DFT results

* Ga4AsPSb2 [I-4], +1% uniaxial strain along [100]: PET-OMAD-S (machine-learned potential) (remark: without LO-TO splitting) highest phonon wavenumber at q = 0 (without LO–TO splitting) 336 cm^-1
* monoclinic BrI$_2$ [C2], [010] axis strained by +3%, remaining dimensions unchanged: HSE06+D3 (remark: doubtful: it relaxed to a cell whose proportions differ from the given one's by over 8%; without LO-TO splitting) highest phonon wavenumber at q = 0 (without LO–TO splitting) 177 cm^-1
* rhombohedral CdPb$_4$STe$_4$ [R3m], applied [11$\bar{2}$0]–[1$\bar{1}$00] shear of +1.2%: PET-OMat-S (machine-learned potential) (remark: without LO-TO splitting) highest phonon wavenumber at q = 0 (without LO–TO splitting) 182 cm^-1
* tetragonal cobalt silicide CoSi$_2$ [I4/mcm], at a pressure of 4.5 GPa: GFN1-xTB (tight binding) (remark: without LO-TO splitting) highest phonon wavenumber at q = 0 (without LO–TO splitting) 397 cm^-1
* tetragonal AlCl₅Cs₂ [P4/mmm]: HSE06 (remark: without LO-TO splitting) highest phonon wavenumber at q = 0 (without LO–TO splitting) 383 cm^-1
* TiIrFeGe [I-4m2]: PBEsol (remark: without LO-TO splitting) highest phonon wavenumber at q = 0 (without LO–TO splitting) 276 cm^-1
* Ga3ScO6 [R-3]: MACE-MPA-0 (machine-learned potential) (remark: without LO-TO splitting) highest phonon wavenumber at q = 0 (without LO–TO splitting) 690 cm^-1
* SrCa2LaIr [P4/mmm]: PBEsol (remark: without LO-TO splitting) highest phonon wavenumber at q = 0 (without LO–TO splitting) 210 cm^-1